Simulation summary

[PBE] Sr2N (R-3m), (11-20) surface, 5.7 Å film: electronic DOS in a window of about ±0.2 eV centered on the Fermi energy = 0.635 states/eV per atom
[PBE0@PBE] Al3InP4 (P-43m): calculated maximum gap around the Fermi energy = 3.023 eV, calculated E_LUMO − E_HOMO = 3.023 eV
[PBE] GeLa2Si (Amm2): electronic DOS in a window of about ±0.4 eV centered on the Fermi energy = 0.822 states/eV per atom
[PBEsol] zinc-blende ZnS (F-43m), Se substituting for S, 1 in 16 (remark: doubtful): substitution energy = 0.36 eV
[r²SCAN] BaO6SnSrTi (Pmmm): calculated bandgap energy = 3.16 eV
[PBEsol] CuSn, (10-10) film, thickness ≈ 7 Å: calculated bandgap energy = 0.00 eV
[TASK] TlAlF4 (P4/mmm), O substituting for F (1-fold site), 12.5% O: calculated maximum gap around the Fermi energy = 4.158 eV, calculated E_LUMO − E_HOMO = 0.000 eV
[PET-OMAD-S (machine-learned potential)] CSi3 (R3m), As substituting for Si (next to 3 C), 1 in 21: substitution energy = 1.70 eV
[PBEsol+D3(BJ)] β-Si2Sr (I41/amd), (110) facet, 7.8 Å slab: electronic DOS in a window of about ±0.2 eV centered on the Fermi energy = 0.490 states/eV per atom
[PBE] BrGe2P (Pmn21), sheet, 1-layer-thick film (remark: doubtful: it includes the strain energy of another functional's geometry): formation energy per atom = -0.24 eV per atom
[r²SCAN] K3Li (Fm-3m): electronic DOS in a window of about ±0.4 eV centered on the Fermi energy = 0.675 states/eV per atom, alloy formation energy referenced to the Im-3m phases of potassium and lithium = 99.08 meV/atom
[PBE] Bh CoPt, (11-20) facet, 6.7 Å slab (remark: doubtful: it includes the strain energy of another functional's geometry): E_surf = 2.39 J m⁻²